a-InGaZnO (In:Ga:Zn = 2:2:1), Ga atom (bonded to 4 O; 3.59 Å from the defect) at interstitial H (charge -1; as a hydroxyl; nearest metals Zn at 2.4 Å, Ga at 2.5 Å, In at 2.5 Å, In at 3.0 Å and Ga at 3.2 Å) by LAK on r2SCAN geometries (remark: such values missed their lab check; a learned potential made the glass; it may ionize in a larger cell; metals trap two of the electrons, and in HSE06 such forms are almost never as stable as charge +1) => quadrupole coupling C_Q of ⁷¹Ga 10.8 MHz
InGaZnO$_4$ (amorphous, low density, 5.24 g/cm³), Ga atom (bonded to 4 O; 3.98 Å from the defect) at interstitial H (charge -1; as H on metal; nearest metals In at 1.8 Å, Zn at 2.0 Å, Zn at 2.4 Å, Zn at 2.5 Å and In at 3.2 Å) by LAK on r2SCAN geometries (remark: such values missed their lab check; a learned potential made the glass; usually not the lowest form at this charge) => quadrupole coupling C_Q of ⁷¹Ga -21.7 MHz
a-InGaZnO (In:Ga:Zn = 1:3:6), Ga atom (bonded to 4 O; 3.80 Å from the defect) at an O vacancy holding one H (charge -1; as H on metal; the missing O was bonded to 1 Ga and 3 Zn; nearest metals Ga at 1.7 Å, Zn at 2.0 Å, Zn at 2.7 Å, Zn at 3.1 Å and Zn at 3.2 Å) by HSE06 on r2SCAN geometries (remark: such values missed their lab check; a learned potential made the glass; it may ionize in a larger cell; metals trap two of the electrons, and in HSE06 such forms are almost never as stable as charge +1) => quadrupole coupling C_Q of ⁷¹Ga 15.5 MHz
amorphous oxide of In and Ga in the atomic ratio 3:1, Ga atom (bonded to 4 O at 1.82 to 1.92 Å), undefected host, quenched structure no. 1 by HSE06 on r2SCAN geometries (remark: such values missed their lab check; a learned potential made the glass) => quadrupole coupling C_Q of ⁷¹Ga 18.4 MHz
a-InGaZnO (In:Ga:Zn = 2:1:1), Ga atom (bonded to 4 O at 1.80 to 1.94 Å), undefected host, quenched structure no. 4 by HSE06 on r2SCAN geometries (remark: such values missed their lab check; a learned potential made the glass) => quadrupole coupling C_Q of ⁷¹Ga -31.7 MHz
a-InGaZnO (In:Ga:Zn = 1:4:1), Ga atom (bonded to 4 O; 2.83 Å from the defect) at interstitial H (charge +1; as a hydroxyl; nearest metals Ga at 2.5 Å, Ga at 2.5 Å, Ga at 2.7 Å, Ga at 2.7 Å and Ga at 2.8 Å) by HSE06 on r2SCAN geometries (remark: such values missed their lab check; a learned potential made the glass) => quadrupole coupling C_Q of ⁷¹Ga 21.0 MHz
amorphous oxide of Ga and Zn in the atomic ratio 1:2, Ga atom (bonded to 4 O; 3.04 Å from the defect) at an O vacancy holding two H (charge +2; as one H on metal and a hydroxyl; the missing O was bonded to 2 Ga and 1 Zn; nearest metals Ga at 1.8 Å, Ga at 1.9 Å, Zn at 2.3 Å, Zn at 2.7 Å and Zn at 3.6 Å) by LAK on r2SCAN geometries (remark: such values missed their lab check; a learned potential made the glass) => quadrupole coupling C_Q of ⁷¹Ga 11.7 MHz
a-InGaZnO (In:Ga:Zn = 1:3:2), Ga atom (bonded to 4 O; 3.52 Å from the defect) at an O vacancy (charge +2; the missing O was bonded to 2 In and 1 Zn; nearest metals In at 2.2 Å, In at 2.5 Å, Zn at 2.7 Å, Ga at 3.4 Å and Ga at 3.5 Å) by HSE06 on r2SCAN geometries (remark: such values missed their lab check; a learned potential made the glass; includes a lasting rearrangement of the glass) => quadrupole coupling C_Q of ⁷¹Ga 39.2 MHz